1. Cu3Al (11-20) in P3m1, no. 156, film 4.0 angstroms in thickness: HISS density of states within about 0.2 eV of the Fermi level 0.356 states/eV per atom
2. Cd2HgO3 (11-20) in R-3m, no. 166, film 3.4 angstroms in thickness: DFT-PBEsol ionization energy 5.56 eV
3. CsAuS (010) in Cmcm, no. 63, film 8.4 angstroms in thickness: HISS theoretical smallest direct gap 2.863 eV
4. Ga2Al8P4Sb5As in C2, no. 5: DFT-HSE06 energy of mixing from GaAl4P2As3 and GaAl4P2Sb3 in the Imm2 structure 10.71 meV/atom
5. In3Al2P5 (010) in C2/m, no. 12, film 3.7 angstroms in thickness: DFT-r2SCAN mean distance to the nearest neighbour 2.389 Å, distance between the film's outermost nuclei 2.427 Å, shortest distance between two atoms 2.299 Å
6. Sr2Cu3O5 in Cmmm, no. 65: DFT-PBEsol density of states within about 0.2 eV of the Fermi level 0.316 states/eV per atom
7. BeZnSi2As4 in C2, no. 5: DFT-PBEsol volume 20.1 Å³ per atom
8. A15 Nb3Te: DFT-HSE06 formation energy -0.32 eV per atom
9. orthorhombic perovskite CdSnO3: MACE-MPA-0 (machine-learned potential) formation energy -1.56 eV per atom
10. CsPdCl3 (110) in Ibam, no. 72, film 8.3 angstroms in thickness: HSE12+SOC electron affinity 3.54 eV
11. MgGeP2 in I-42d, Ga substituting for Ge, 1 in 10: DFT-r2SCAN lattice constant a 5.767 Å, lattice constant c 10.62 Å, mean distance from the doped site to its 4 nearest neighbours 2.357 Å, change in volume per atom 0.123 %
12. Ga3Al2As3Sb2 in C2, no. 5, germanium-for-arsenic substitution (next to 4 Al), substituted fraction x = 1/9: PET-OMAD-S+D3(BJ) (machine-learned potential) substitution energy 1.26 eV